Relaxed structures from a DFT study of the reaction Si3H8(g) → Si2H5* + SiH3* (dissociative adsorption) at two neighbouring top atoms (bare Si and bare Si) on otherwise H-covered Si(111)

They can include metastable forms and reference structures, such as a clean host or a free molecule. Learned potentials proposed many of the starting structures, and made any amorphous part.

A slab (H24Si75), relaxed in r2SCAN+rVV10 with the first 27 atoms held:
99
Lattice="11.5311 0 0 -5.7655 9.9862 0 0 0 30" pbc="T T F"
H 0 0 6
H 3.844 0 6
H 7.687 0 6
H -1.922 3.329 6
H 1.922 3.329 6
H 5.765 3.329 6
H -3.844 6.657 6
H 0 6.657 6
H 3.844 6.657 6
Si 0 0 7.49
Si 3.844 0 7.49
Si 7.687 0 7.49
Si -1.922 3.329 7.49
Si 1.922 3.329 7.49
Si 5.765 3.329 7.49
Si -3.844 6.657 7.49
Si 0 6.657 7.49
Si 3.844 6.657 7.49
Si 0 2.219 8.275
Si 3.844 2.219 8.275
Si 7.687 2.219 8.275
Si -1.922 5.548 8.275
Si 1.922 5.548 8.275
Si 5.766 5.548 8.275
Si -3.844 8.877 8.275
Si 0 8.877 8.275
Si 3.844 8.877 8.275
Si -0.001 2.217 10.623
Si 3.844 2.218 10.626
Si 7.689 2.219 10.625
Si -1.923 5.547 10.623
Si 1.922 5.547 10.625
Si 5.768 5.548 10.623
Si -3.848 8.877 10.624
Si 0.001 8.877 10.624
Si 3.846 8.878 10.624
Si 1.921 1.109 11.411
Si 5.767 1.109 11.411
Si 9.611 1.109 11.416
Si -0.002 4.436 11.405
Si 3.847 4.44 11.408
Si 7.688 4.437 11.412
Si -1.923 7.768 11.402
Si 1.926 7.767 11.407
Si 5.763 7.765 11.417
Si 1.912 1.103 13.763
Si 5.768 1.107 13.764
Si 9.621 1.113 13.769
Si -0.01 4.424 13.756
Si 3.846 4.432 13.762
Si 7.699 4.433 13.764
Si -1.935 7.776 13.754
Si 1.926 7.774 13.761
Si 5.771 7.781 13.775
Si 1.92 3.328 14.538
Si 5.773 3.329 14.542
Si -0.004 6.655 14.503
Si 3.846 6.652 14.542
Si 7.687 6.652 14.548
Si -0.001 0.005 14.592
Si 3.842 0.005 14.55
Si 7.695 0.005 14.552
Si 9.61 3.323 14.58
Si 7.701 0.008 16.906
Si 1.822 3.198 16.898
Si -1.822 3.265 16.933
Si 5.78 3.313 16.89
Si -3.828 6.667 16.899
Si -0.046 6.671 16.86
Si 3.887 6.68 16.918
Si -1.932 9.983 16.904
Si 0.011 0.111 16.951
Si 1.916 5.486 17.328
Si 3.84 2.229 17.643
Si -1.924 5.502 17.648
Si 0.008 8.884 17.644
Si 7.722 2.232 17.659
Si 5.796 5.527 17.656
Si -3.865 8.889 17.667
Si 3.872 8.911 17.669
Si -0.002 2.225 18.03
H 1.516 5.39 19.042
H 3.84 2.231 19.141
H -1.876 5.567 19.145
H -0.008 8.843 19.14
H 7.685 2.215 19.157
H 5.802 5.537 19.153
H -3.824 8.867 19.164
H 3.848 8.876 19.165
H 3.525 5.176 20.325
Si 2.051 5.227 20.502
H 1.763 2.056 20.981
H 1.989 8.393 20.956
H -0.307 3.324 21.428
Si 1.169 3.302 21.504
H -0.117 7.29 21.489
Si 1.36 7.198 21.564
H 1.576 3.476 22.932
H 1.774 7.079 22.986

A slab (H24Si75), relaxed in r2SCAN+rVV10 with the first 27 atoms held:
99
Lattice="11.5311 0 0 -5.7655 9.9862 0 0 0 30" pbc="T T F"
H 0 0 6
H 3.844 0 6
H 7.687 0 6
H -1.922 3.329 6
H 1.922 3.329 6
H 5.765 3.329 6
H -3.844 6.657 6
H 0 6.657 6
H 3.844 6.657 6
Si 0 0 7.49
Si 3.844 0 7.49
Si 7.687 0 7.49
Si -1.922 3.329 7.49
Si 1.922 3.329 7.49
Si 5.765 3.329 7.49
Si -3.844 6.657 7.49
Si 0 6.657 7.49
Si 3.844 6.657 7.49
Si 0 2.219 8.275
Si 3.844 2.219 8.275
Si 7.687 2.219 8.275
Si -1.922 5.548 8.275
Si 1.922 5.548 8.275
Si 5.766 5.548 8.275
Si -3.844 8.877 8.275
Si 0 8.877 8.275
Si 3.844 8.877 8.275
Si -0.001 2.217 10.623
Si 3.844 2.219 10.626
Si 7.69 2.219 10.625
Si -1.923 5.547 10.623
Si 1.922 5.547 10.625
Si 5.768 5.549 10.624
Si -3.848 8.877 10.624
Si 0.001 8.878 10.624
Si 3.846 8.879 10.624
Si 1.921 1.109 11.411
Si 5.768 1.109 11.411
Si 9.61 1.109 11.416
Si -0.001 4.436 11.405
Si 3.847 4.44 11.409
Si 7.688 4.437 11.412
Si -1.923 7.768 11.401
Si 1.926 7.767 11.407
Si 5.763 7.765 11.417
Si 1.913 1.103 13.763
Si 5.769 1.107 13.764
Si 9.62 1.112 13.769
Si -0.009 4.423 13.756
Si 3.846 4.431 13.763
Si 7.7 4.433 13.764
Si -1.935 7.776 13.752
Si 1.927 7.774 13.762
Si 5.771 7.781 13.775
Si 3.843 0.004 14.55
Si 1.92 3.328 14.542
Si 5.774 3.329 14.542
Si -0.004 6.655 14.501
Si 3.846 6.652 14.544
Si 7.687 6.652 14.545
Si 0 0.006 14.591
Si 7.696 0.005 14.554
Si 9.611 3.322 14.58
Si 7.702 0.007 16.909
Si 0.014 0.114 16.949
Si 1.823 3.197 16.903
Si -1.822 3.265 16.933
Si 5.781 3.313 16.89
Si -3.827 6.668 16.895
Si -0.048 6.671 16.855
Si 3.888 6.681 16.919
Si -1.93 9.982 16.904
Si 1.914 5.487 17.331
Si 3.842 2.228 17.643
Si -1.925 5.502 17.646
Si 0.009 8.882 17.646
Si 7.722 2.232 17.66
Si 5.799 5.528 17.655
Si -3.864 8.889 17.665
Si 3.877 8.912 17.667
Si -0.004 2.225 18.034
H 1.473 5.43 19.037
H 3.847 2.225 19.141
H -1.878 5.571 19.143
H -0.01 8.834 19.143
H 7.685 2.217 19.157
H 5.813 5.54 19.151
H -3.823 8.865 19.162
H 3.86 8.879 19.164
H 3.572 5.134 20.166
Si 2.117 5.227 20.448
H 1.797 2.061 20.948
H 2.084 8.4 20.856
Si 1.245 3.318 21.491
H -0.232 3.363 21.474
Si 1.565 7.211 21.568
H 0.091 7.292 21.703
H 1.712 3.49 22.901
H 2.18 7.123 22.917

A slab (H24Si75), relaxed in r2SCAN+rVV10 with the first 27 atoms held:
99
Lattice="11.5311 0 0 -5.7655 9.9862 0 0 0 30" pbc="T T F"
H 0 0 6
H 3.844 0 6
H 7.687 0 6
H -1.922 3.329 6
H 1.922 3.329 6
H 5.765 3.329 6
H -3.844 6.657 6
H 0 6.657 6
H 3.844 6.657 6
Si 0 0 7.49
Si 3.844 0 7.49
Si 7.687 0 7.49
Si -1.922 3.329 7.49
Si 1.922 3.329 7.49
Si 5.765 3.329 7.49
Si -3.844 6.657 7.49
Si 0 6.657 7.49
Si 3.844 6.657 7.49
Si 0 2.219 8.275
Si 3.844 2.219 8.275
Si 7.687 2.219 8.275
Si -1.922 5.548 8.275
Si 1.922 5.548 8.275
Si 5.766 5.548 8.275
Si -3.844 8.877 8.275
Si 0 8.877 8.275
Si 3.844 8.877 8.275
Si -0.001 2.218 10.623
Si 3.843 2.218 10.625
Si 7.689 2.218 10.624
Si -1.923 5.546 10.623
Si 1.921 5.546 10.625
Si 5.768 5.548 10.624
Si -3.845 8.877 10.626
Si 0 8.876 10.624
Si 3.846 8.878 10.624
Si 1.921 1.111 11.413
Si 5.766 1.108 11.408
Si 9.611 1.108 11.414
Si -0.002 4.436 11.408
Si 3.846 4.438 11.408
Si 7.689 4.436 11.411
Si -1.921 7.765 11.406
Si 1.924 7.766 11.407
Si 5.765 7.765 11.413
Si 1.911 1.105 13.767
Si 5.766 1.106 13.76
Si 9.621 1.112 13.766
Si -0.011 4.424 13.761
Si 3.844 4.431 13.762
Si 7.7 4.43 13.763
Si -1.931 7.77 13.759
Si 1.924 7.772 13.762
Si 5.775 7.783 13.769
Si 3.841 0.002 14.546
Si 7.695 0.005 14.544
Si 1.917 3.332 14.55
Si 5.772 3.327 14.536
Si 7.685 6.649 14.545
Si 0 6.65 14.522
Si 3.85 6.654 14.53
Si -0.001 0.005 14.592
Si 9.61 3.319 14.582
Si 7.698 0.009 16.894
Si 1.809 3.193 16.916
Si -1.818 3.256 16.936
Si 5.777 3.31 16.883
Si -3.832 6.663 16.895
Si -0.045 6.666 16.889
Si 3.89 6.683 16.899
Si -1.937 9.977 16.898
Si 0.008 0.114 16.951
Si 1.926 5.487 17.335
Si 3.836 2.223 17.629
Si -1.935 5.491 17.649
Si 5.79 5.523 17.648
Si 0.008 8.89 17.64
Si 7.719 2.231 17.655
Si -3.871 8.884 17.664
Si 3.867 8.911 17.66
Si -0.011 2.214 18.061
H 3.841 2.212 19.126
H 1.693 5.303 19.095
H -1.92 5.546 19.145
H 5.783 5.527 19.146
H 0.001 8.873 19.137
H 7.675 2.209 19.152
H -3.824 8.863 19.161
H 3.826 8.88 19.157
H 3.504 6.487 20.145
Si 2.288 5.709 20.483
H -0.669 6.798 20.983
H 1.893 2.63 21.227
H 4.23 3.347 21.342
H 1.045 8.477 21.421
Si 0.676 7.049 21.547
Si 2.821 3.716 21.61
H 0.693 6.66 22.981
H 2.667 4.031 23.055
